Compound & Symmetry & Theory & Result \\
\hline
Ba$_{2}$PbSi$_{2}$O$_{6}$(SO$_{4}$) & Pnma, #62 & r2SCAN meta-GGA & S–O nearest-neighbor distance 1.47 Å; Si–O nearest-neighbor distance 1.61 Å; Pb–O nearest-neighbor distance 2.33 Å; Ba–O nearest-neighbor distance 2.80 Å \\
DyAgZrS$_{4}$ & Imma, #74 & r2SCAN meta-GGA & Ag–S nearest-neighbor distance 2.54 Å; Zr–S nearest-neighbor distance 2.56 Å; Dy–S nearest-neighbor distance 2.71 Å \\
CaSnSeS & Pmm2, #25 & r2SCAN+rVV10 & Sn–S nearest-neighbor distance 2.75 Å; Ca–Se nearest-neighbor distance 2.93 Å \\
Ba$_{2}$Au & Fm$\bar{3}$m, #225 & r2SCAN meta-GGA & Ba–Au nearest-neighbor distance 3.43 Å \\
HfNiPdZn & F-43m & r2SCAN meta-GGA & Hf–Ni nearest-neighbor distance 2.68 Å; Ni–Zn nearest-neighbor distance 2.68 Å; Pd–Zn nearest-neighbor distance 2.68 Å \\
ScRh$_{2}$Ge & I4/mmm, #139 & r2SCAN meta-GGA & Rh–Ge nearest-neighbor distance 2.70 Å; Sc–Rh nearest-neighbor distance 2.70 Å \\
LaIrAl$_{4}$Si$_{2}$ & P4/mmm, #123 & r2SCAN meta-GGA & d$_{NN}$(Si–Si) 2.31 Å; Ir–Al nearest-neighbor distance 2.51 Å; La–Si nearest-neighbor distance 3.23 Å \\
CaSiTeO$_{6}$ & P312, #149 & r2SCAN meta-GGA & Si–O nearest-neighbor distance 1.80 Å; Te–O nearest-neighbor distance 1.92 Å; Ca–O nearest-neighbor distance 2.38 Å \\
VBeH & Cmcm, #63 & r2SCAN meta-GGA & V–H nearest-neighbor distance 1.83 Å; d$_{NN}$(Be–Be) 2.02 Å \\
Ni$_{2}$PdSn & Fm$\bar{3}$m, #225 & r2SCAN meta-GGA & Ni–Pd nearest-neighbor distance 2.61 Å; Ni–Sn nearest-neighbor distance 2.61 Å \\
Sr$_{6}$ZnAl & I4/mmm, #139 & r2SCAN meta-GGA & Sr–Al nearest-neighbor distance 3.42 Å; Sr–Zn nearest-neighbor distance 3.42 Å; d$_{NN}$(Sr–Sr) 3.74 Å \\
Y$_{6}$ZnIn & I4/mmm, #139 & r2SCAN meta-GGA & Y–In nearest-neighbor distance 3.20 Å; Y–Zn nearest-neighbor distance 3.20 Å; d$_{NN}$(Y–Y) 3.52 Å \\
La$_{2}$Ni$_{5}$Zn$_{2}$ & R$\bar{3}$m, #166 & r2SCAN meta-GGA & d$_{NN}$(Ni–Ni) 2.46 Å; Ni–Zn nearest-neighbor distance 2.53 Å; La–Ni nearest-neighbor distance 2.90 Å \\
Rb$_{4}$GeBr$_{6}$ & R$\bar{3}$c, #167 & r2SCAN+rVV10 & Ge–Br nearest-neighbor distance 2.84 Å; Rb–Br nearest-neighbor distance 3.35 Å \\
Cu$_{3}$AuIn & Imma, #74 & r2SCAN meta-GGA & d$_{NN}$(Cu–Cu) 2.46 Å; Cu–Au nearest-neighbor distance 2.67 Å; Cu–In nearest-neighbor distance 2.74 Å \\
Ba$_{2}$AgAu$_{3}$Al$_{4}$ & P$\bar{4}$m2, #115 & r2SCAN meta-GGA & Ag–Al nearest-neighbor distance 2.66 Å; Au–Al nearest-neighbor distance 2.66 Å; Ba–Al nearest-neighbor distance 3.52 Å \\
NbCoB2 & Pnma & r2SCAN meta-GGA & d$_{NN}$(B–B) 1.80 Å; Co–B nearest-neighbor distance 2.04 Å; Nb–B nearest-neighbor distance 2.41 Å \\
NaLaEuF6 & P3 & r2SCAN meta-GGA & Na–F nearest-neighbor distance 2.34 Å; La–F nearest-neighbor distance 2.41 Å; Eu–F nearest-neighbor distance 2.48 Å \\
FrCmTe$_{2}$ & R$\bar{3}$m, #166 & r2SCAN+rVV10 & Cm–Te nearest-neighbor distance 3.16 Å; Fr–Te nearest-neighbor distance 3.86 Å \\
Ba$_{4}$PCl$_{5}$ & Immm, #71 & r2SCAN+rVV10 & Ba–Cl nearest-neighbor distance 3.07 Å; Ba–P nearest-neighbor distance 3.18 Å \\
YCuIn$_{5}$ & P4/mmm, #123 & r2SCAN meta-GGA & Cu–In nearest-neighbor distance 2.76 Å; d$_{NN}$(In–In) 2.97 Å; Y–In nearest-neighbor distance 3.24 Å \\
DyGa3 & R-3m & r2SCAN meta-GGA & d$_{NN}$(Ga–Ga) 2.62 Å; Dy–Ga nearest-neighbor distance 2.96 Å \\
CsNaTcF$_{6}$ & P$\bar{3}$1c, #163 & r2SCAN meta-GGA & Tc–F nearest-neighbor distance 1.95 Å; Na–F nearest-neighbor distance 2.31 Å; Cs–F nearest-neighbor distance 2.99 Å \\
Cu$_{2}$MnGeTe$_{4}$ & I$\bar{4}$2m, #121 & r2SCAN+rVV10 & Cu–Te nearest-neighbor distance 2.55 Å; Ge–Te nearest-neighbor distance 2.63 Å; Mn–Te nearest-neighbor distance 2.72 Å \\
Mg$_{6}$Pd$_{2}$Ag & P$\bar{3}$m1, #164 & r2SCAN meta-GGA & Mg–Ag nearest-neighbor distance 2.66 Å; Mg–Pd nearest-neighbor distance 2.74 Å \\
Pd$_{3}$Au$_{2}$Al & Cmmm, #65 & r2SCAN meta-GGA & Pd–Al nearest-neighbor distance 2.61 Å; Pd–Au nearest-neighbor distance 2.69 Å \\
Sr$_{2}$Au$_{17}$ & R$\bar{3}$m, #166 & r2SCAN meta-GGA & d$_{NN}$(Au–Au) 2.78 Å; Sr–Au nearest-neighbor distance 3.33 Å \\
BaSr2SnN & P4/mmm & r2SCAN+rVV10 & Sr–N nearest-neighbor distance 2.64 Å; Ba–N nearest-neighbor distance 2.66 Å; Ba–Sn nearest-neighbor distance 3.74 Å \\
Li$_{2}$UHf$_{2}$S$_{6}$ & C2/m, #12 & r2SCAN meta-GGA & Li–S nearest-neighbor distance 2.56 Å; Hf–S nearest-neighbor distance 2.57 Å; U–S nearest-neighbor distance 2.74 Å \\
Na$_{5}$AmO$_{6}$ & C2/m, #12 & r2SCAN meta-GGA & Am–O nearest-neighbor distance 1.96 Å; Na–O nearest-neighbor distance 2.31 Å \\
TlZnI$_{3}$ & P1, #1 & r2SCAN+rVV10 & Zn–I nearest-neighbor distance 2.55 Å; Tl–I nearest-neighbor distance 3.47 Å \\
La$_{6}$PtAs$_{2}$S$_{3}$ & C2/m, #12 & r2SCAN+rVV10 & La–S nearest-neighbor distance 2.97 Å; La–Pt nearest-neighbor distance 2.99 Å; La–As nearest-neighbor distance 3.01 Å \\